Computed values

At the transition-state theory on r²SCAN+rVV10 level, the reaction O-H* + Ru(C6H6)(chd) → O-Ru(chd)(C6H6·H)* (Ru(C6H6)(chd) = (benzene)(1,3-cyclohexadiene)ruthenium) on methylated amorphous SiO2 (a model of SiOCH), with 2.8 Si-CH3 and 1.4 OH per nm² (1.45 nm² cell, gas at 10 Pa) (remark: this method missed its lab check on sticking probabilities; a higher saddle may lie on the way; a lower path may exist; one patch of a glass that a learned potential made; the product can fall back, so it assumes a further step that takes 1 s; the slab may have a lower form; with estimated vibrations) shows a log10 of the net rate per site in s⁻¹, ignoring competing reactions (150 °C) of -16.8, a log10 of the net rate per site in s⁻¹, ignoring competing reactions (250 °C) of -16.6, a log10 of the net rate per site in s⁻¹, ignoring competing reactions (350 °C) of -16.5 and a log10 of the net rate per site in s⁻¹, ignoring competing reactions (450 °C) of -16.3.

At the transition-state theory on rev-vdW-DF2//r²SCAN+rVV10 level, the reaction Ru(dmbd)(CO)3 → C9H9O3Ru* + H* (by C-H scission; Ru(dmbd)(CO)3 = tricarbonyl(2,3-dimethylbutadiene)ruthenium) on wurtzite CoO(0001) with 5.7 bridging OH per nm² (a model of cobalt's native oxide) (1.40 nm² cell, gas at 10 Pa) (remark: this method missed its lab check on sticking probabilities; a by-product's leaving isn't counted; a lower path may exist; the product can fall back, so it assumes a further step that takes 1 s; this method nearly closes the oxide's gap; with estimated vibrations) shows a log10 of the net rate per site in s⁻¹, ignoring competing reactions (150 °C) of -15.7, a log10 of the net rate per site in s⁻¹, ignoring competing reactions (250 °C) of -15.6, a log10 of the net rate per site in s⁻¹, ignoring competing reactions (350 °C) of -15.5 and a log10 of the net rate per site in s⁻¹, ignoring competing reactions (450 °C) of -15.4.

According to transition-state theory on rev-vdW-DF2//r²SCAN+rVV10, the reaction Mo(cht)(CO)3 → C10H7MoO3* + H* (by C-H scission; Mo(cht)(CO)3 = tricarbonyl(cycloheptatriene)molybdenum) on bare Ru(0001) (1.01 nm² cell, gas at 10 Pa) (remark: this method missed its lab check on sticking probabilities; assumes that the H is carried off; other bonds change too; the adsorbed molecule has a nearly broken bond) has a log10 of the net rate per site in s⁻¹, ignoring competing reactions (150 °C) of 3.6, a log10 of the net rate per site in s⁻¹, ignoring competing reactions (250 °C) of 4.1, a log10 of the net rate per site in s⁻¹, ignoring competing reactions (350 °C) of 4.1 and a log10 of the net rate per site in s⁻¹, ignoring competing reactions (450 °C) of 4.1.

At the transition-state theory on optB88-vdW//r²SCAN+rVV10 level, the reaction Hf(NMe2)4 → Hf(NMe2)3* + NMe2* (Hf(NMe2)4 = tetrakis(dimethylamido)hafnium) at a full inhibitor layer of ethanol (bound by EtOH → C2H5O* + ½ H2; 4.7 per nm²) on bare copper(111) (A = 1.48 nm², P = 10 Pa) (remark: not checked against measurements; a product has no bond to the surface, and might desorb; from a constrained structure, not a true saddle; includes a rearrangement of the surface; the inhibitors move aside, over an unknown barrier; the product can fall back, so it assumes a further step that takes 1 s; with estimated vibrations) shows a log10 of the net rate per site in s⁻¹, ignoring competing reactions (150 °C) of -10.8, a log10 of the net rate per site in s⁻¹, ignoring competing reactions (250 °C) of -9.8 and a log10 of the net rate per site in s⁻¹, ignoring competing reactions (350 °C) of -10.6.

At the transition-state theory on r²SCAN+rVV10 level, the reaction O-H* + SiMe3(NEt2) → O-SiMe3* + HNEt2 (SiMe3(NEt2) = (diethylamino)trimethylsilane) on amorphous HfO2 with 6.7 OH per nm² (1.19 nm² cell, gas at 10 Pa) (remark: this method missed its lab check on sticking probabilities; one patch of a glass that a learned potential made; the saddle covers only part of the step) shows a log10 of the net rate per site in s⁻¹, ignoring competing reactions (150 °C) of -2.3, a log10 of the net rate per site in s⁻¹, ignoring competing reactions (250 °C) of -2.6, a log10 of the net rate per site in s⁻¹, ignoring competing reactions (350 °C) of -2.9 and a log10 of the net rate per site in s⁻¹, ignoring competing reactions (450 °C) of -3.0.

According to transition-state theory on optB88-vdW//r²SCAN+rVV10, the reaction MoCl5 → MoCl4* + Cl* at a full inhibitor layer of pyrrole (bound by pyrrole → C4H4N* + ½ H2; 3.9 per nm²), less one molecule per cell, on bare TiN(100) surface (A = 1.78 nm², P = 10 Pa) (remark: not checked against measurements; from a constrained structure, not a true saddle; the inhibitors move aside, over an unknown barrier; the product can fall back, so it assumes a further step that takes 1 s; with estimated vibrations) has a log10 of the net rate per site in s⁻¹, ignoring competing reactions (250 °C) of 4.0, a log10 of the net rate per site in s⁻¹, ignoring competing reactions (400 °C) of 3.4 and a log10 of the net rate per site in s⁻¹, ignoring competing reactions (550 °C) of 2.4.

At the transition-state theory on HSE06-D3(BJ)//r²SCAN+rVV10 level, the reaction OH* + Hhfac → hfac* + H2O (Hhfac = hexafluoroacetylacetone (enol)) on non-crystalline Al2O3 with 7.2 surface OH groups per square nanometer (A = 1.11 nm², P = 10 Pa) (remark: r2SCAN+rVV10 missed its lab check on sticking probabilities; no saddle was found; one patch of a glass that a learned potential made; the slab has a lower form; with estimated vibrations) shows a log10 of the net rate per site in s⁻¹, ignoring competing reactions (150 °C) of 2.1, a log10 of the net rate per site in s⁻¹, ignoring competing reactions (250 °C) of 2.0, a log10 of the net rate per site in s⁻¹, ignoring competing reactions (350 °C) of 1.9 and a log10 of the net rate per site in s⁻¹, ignoring competing reactions (450 °C) of 1.8.

At the transition-state theory on optB88-vdW//r²SCAN+rVV10 level, the reaction [C2H3O2]* + Ta(NMe2)5 → NMe2* + [C2H3O2]Ta(NMe2)4* (Ta(NMe2)5 = pentakis(dimethylamido)tantalum) at a full inhibitor layer of acetic acid (bound by AcOH → C2H3O2* + ½ H2; 7.4 per nm²) on bare tungsten(110) (A = 1.48 nm², P = 10 Pa) (remark: not checked against measurements; a surface atom is drawn up, over an unknown barrier; from a constrained structure, not a true saddle; the final products' energy is unknown; with estimated vibrations) shows a log10 of the net rate per site in s⁻¹, ignoring competing reactions (150 °C) of -88.9, a log10 of the net rate per site in s⁻¹, ignoring competing reactions (250 °C) of -73.1 and a log10 of the net rate per site in s⁻¹, ignoring competing reactions (350 °C) of -62.3.

According to transition-state theory on optB88-vdW//r²SCAN+rVV10, the reaction [C2H3O2]* + HfCl4 → Cl* + [C2H3O2]HfCl3* at a full inhibitor layer of acetic acid (bound by AcOH + OH* → C2H3O2* + H2O; 4.1 per nm²) on amorphous MoO3 with 4.1 OH/nm² (model of the native oxide on Mo) (A = 1.46 nm², P = 10 Pa) (remark: not checked against measurements; a lower path may exist; a structure isn't fully relaxed; a surface atom is drawn up, over an unknown barrier; from a constrained structure, not a true saddle; in the adsorbed product the ligand only bridges to the surface; one patch of a glass that a learned potential made; other bonds change too; the product can fall back, so it assumes a further step that takes 1 s; the reference layer relaxed to a lower form; with estimated vibrations) has a log10 of the net rate per site in s⁻¹, ignoring competing reactions (150 °C) of -2.0, a log10 of the net rate per site in s⁻¹, ignoring competing reactions (250 °C) of -3.3 and a log10 of the net rate per site in s⁻¹, ignoring competing reactions (350 °C) of -5.0.

According to transition-state theory on optB88-vdW//r²SCAN+rVV10, the reaction O-H* + Si(nPr)(OMe)3 → O-Si(nPr)(OMe)2* + MeOH (Si(nPr)(OMe)3 = trimethoxy(propyl)silane) on hydroxylated monoclinic ZrO2(-111), with 4.5 bridging OH per nm² (1.33 nm² cell, gas at 10 Pa) (remark: r2SCAN+rVV10 missed its lab check on sticking probabilities; includes a rearrangement of the surface) has a log10 of the net rate per site in s⁻¹, ignoring competing reactions (150 °C) of 4.3, a log10 of the net rate per site in s⁻¹, ignoring competing reactions (250 °C) of 4.3, a log10 of the net rate per site in s⁻¹, ignoring competing reactions (350 °C) of 4.2 and a log10 of the net rate per site in s⁻¹, ignoring competing reactions (450 °C) of 4.0.

According to transition-state theory on HSE06-D3(BJ)//r²SCAN+rVV10, the reaction N-H* + Hf(NEtMe)4 → N-Hf(NEtMe)3* + HNEtMe (Hf(NEtMe)4 = tetrakis(ethylmethylamido)hafnium) on a-Si3N4 slab terminated by NH2 (4.3 nm⁻²) and NH (4.3 nm⁻²) (A = 2.33 nm², P = 10 Pa) (remark: r2SCAN+rVV10 missed its lab check on sticking probabilities; its edge-sharing tetrahedra may be unusually reactive; one patch of a glass that a learned potential made; the slab has a lower form) has a log10 of the net rate per site in s⁻¹, ignoring competing reactions (150 °C) of 4.1, a log10 of the net rate per site in s⁻¹, ignoring competing reactions (250 °C) of 3.5, a log10 of the net rate per site in s⁻¹, ignoring competing reactions (350 °C) of 2.3 and a log10 of the net rate per site in s⁻¹, ignoring competing reactions (450 °C) of 1.3.

According to transition-state theory on rev-vdW-DF2//r²SCAN+rVV10, the reaction O-[C4H12NSi]* + Ru(EtCp)2 → O-Ru(EtCp)* + [C4H12NSi]EtCp (Ru(EtCp)2 = bis(ethylcyclopentadienyl)ruthenium) at a full inhibitor layer of bis(dimethylamino)dimethylsilane (bound by SiMe2(NMe2)2 + H* → SiC4H12N* + C2H7N; 1.4 per nm²), less one molecule per cell, on Cu2O(100) surface bearing 5.6 bridging OH groups per nm², representing the native oxide of copper (A = 1.43 nm², P = 10 Pa) (remark: not checked against measurements; from a constrained structure, not a true saddle; the final products' energy is unknown; with estimated vibrations) has a log10 of the net rate per site in s⁻¹, ignoring competing reactions (150 °C) of -43.3, a log10 of the net rate per site in s⁻¹, ignoring competing reactions (250 °C) of -35.2 and a log10 of the net rate per site in s⁻¹, ignoring competing reactions (350 °C) of -29.7.